Simulation summary

Calculations on Rh2AlSi2 (P-3m1) with r²SCAN yield a theoretical density of 6.69 g/cm³, an E_hull (compound itself excluded from the hull) of 86 meV per atom, a cohesion energy of 5.48 eV/atom and a N(EF) of 0.25 per eV per atom. Calculations on BaZrN2 (R-3m, No. 166) with r²SCAN yield a theoretical density of 6.69 g/cm³, an E_hull (compound itself excluded from the hull) of 190 meV per atom and a cohesion energy of 5.67 eV/atom. Calculations on Ca2Ga2O5 (Ima2) with r²SCAN yield a theoretical density of 4.58 g/cm³, an E_hull (compound itself excluded from the hull) of 9 meV per atom and a cohesion energy of 5.30 eV/atom. With r2SCAN+rVV10, we obtain for NiSe6Br2 (P-1) a theoretical density of 4.92 g/cm³, an E_hull (compound itself excluded from the hull) of 80 meV per atom and a cohesion energy of 2.83 eV/atom. With r²SCAN, we obtain for Ca2ThS3 (P-3m1, No. 164) a theoretical density of 4.87 g/cm³, an E_hull (compound itself excluded from the hull) of 22 meV per atom, a cohesion energy of 5.46 eV/atom and a N(EF) of 0.16 per eV per atom. With r²SCAN, we obtain for chalcopyrite CuGaS2 (I-42d) a theoretical density of 4.41 g/cm³, an E_hull (compound itself excluded from the hull) of -79 meV per atom and a cohesion energy of 3.87 eV/atom. Measurements on it find a density of 4.35 g/cm³ (gallite, calculated from X-ray cell). Calculations on potassium tellurate(IV) (P21/c, No. 14) with r2SCAN+rVV10 yield a theoretical density of 3.74 g/cm³ and a cohesion energy of 3.83 eV/atom. With r²SCAN, we obtain for NaCdVO4 (Cmcm, No. 63) a theoretical density of 4.44 g/cm³, an E_hull (compound itself excluded from the hull) of -36 meV per atom and a cohesion energy of 4.80 eV/atom. Calculations on Ga2(NH2)Cl4 (P1, No. 1) with r2SCAN+D4 yield a theoretical density of 2.75 g/cm³ and an E_hull (compound itself excluded from the hull) of 33 meV per atom. With PBEsol, we obtain for CrIrPtBe (P4mm, No. 99) a theoretical density of 15.43 g/cm³ and a N(EF) of 0.56 per eV per atom. Calculations on 6R-PbI2 (R-3m) with vdW-DF3-opt2 yield a theoretical density of 6.05 g/cm³ and an E_hull (compound itself excluded from the hull) of -623 meV per atom. As measured, PbI2 (P-3m1) has a density of 6.16 g/cm³ (specific gravity). With r2SCAN+rVV10, we obtain for Y2PBr2 (R-3m, No. 166) a theoretical density of 4.55 g/cm³, an E_hull (compound itself excluded from the hull) of -75 meV per atom, a cohesion energy of 5.07 eV/atom and a N(EF) of 0.25 per eV per atom. With r²SCAN, we obtain for BeGa2O4 (P21/m, No. 11) a theoretical density of 4.49 g/cm³, an E_hull (compound itself excluded from the hull) of 55 meV per atom and a cohesion energy of 5.26 eV/atom. With r2SCAN+rVV10, we obtain for KAlHF3 (P4bm, No. 100) a theoretical density of 2.72 g/cm³, an E_hull (compound itself excluded from the hull) of 22 meV per atom and a cohesion energy of 4.43 eV/atom. Calculations on MgSnSe2 (R-3m, No. 166) with r2SCAN+rVV10 yield a theoretical density of 5.23 g/cm³, an E_hull (compound itself excluded from the hull) of 82 meV per atom and a cohesion energy of 3.57 eV/atom. With r²SCAN, we obtain for NbMoCN (P3m1, No. 156) a theoretical density of 8.37 g/cm³, an E_hull (compound itself excluded from the hull) of 90 meV per atom, a cohesion energy of 6.78 eV/atom and a N(EF) of 0.15 per eV per atom.